First-principles data

Formula & Symmetry & Case & Theory & Remark & Principal component of A(¹⁷O) with the smallest absolute value [MHz] & ¹⁷O HFC principal value A$_{ii}$ (second largest in magnitude) [MHz] & ¹⁷O HFC principal value A$_{ii}$ (greatest in magnitude) [MHz] & Core-polarisation term of the isotropic ¹⁷O HFCC [MHz] \\
\hline
alpha-alumina & R-3c, #167 & Zr$_{Al}$–Zr$_{Al}$ pair, charge -1, spin 1/2, about Ci symmetry, nucleus: O with 2 Al at 1.74 to 1.83 Å and 2 Zr at 2.09 to 2.12 Å, 2.09 Å from the atom with the most spin, mean of 2 alike & HSE & - & -5.24 & 5.65 & 5.92 & 2.49 \\
HfZrO4 & Pc & La on Zr's site next to Y on Zr's site, polar orthorhombic phase, Hf and Zr in alternate (001) planes, charge -1, spin 1/2, about C1 symmetry, nucleus: O with 1 O at 2.12 Å, 2 Hf at 2.18 to 2.26 Å, 1 Zr at 2.21 Å and 1 Y at 2.38 Å, 2.12 Å from the atom with the most spin & HSE & this charge is never the stable one & -10.9 & -11.0 & -195 & 52.3 \\
monoclinic ZrO2 & P21/c & Sc on Zr's site next to interstitial H, charge +1, spin 1/2, about C1 symmetry, nucleus: O with 2 Zr at 2.18 to 2.21 Å and 1 Sc at 2.27 Å, with the most spin & HSE & a lower, rearranged state exists & 76.9 & 77.1 & -287 & 103 \\
rocksalt magnesium oxide & - & N$_{O}$–Ti$_{Mg}$ pair, charge +2, spin 1/2, about C2v symmetry, nucleus: O with 1 Ti at 2.01 Å and 5 Mg at 2.14 to 2.23 Å, 4.01 Å from the atom with the most spin & HSE & - & 1.79 & 2.10 & 2.62 & -0.28 \\
monoclinic HfO2 & P21/c & Sc on Hf's site next to Ta on Hf's site, charge -1, spin 1/2, about C1 symmetry, nucleus: O with 1 Hf at 2.01 Å, 1 Ta at 2.02 Å and 1 Sc at 2.15 Å, 2.02 Å from the atom with the most spin & HSE & - & -2.91 & 8.24 & 8.73 & 1.04 \\
hexagonal lanthanum oxide & P-3m1, #164 & Y$_{La}$–Y$_{La}$ pair, charge +1, spin 1/2, about Cs symmetry, nucleus: O with 2 Y at 2.28 Å, 1 O at 2.36 Å and 2 La at 2.50 to 2.74 Å, 2.36 Å from the atom with the most spin & HSE & - & 5.35 & 6.21 & -171 & 51.3 \\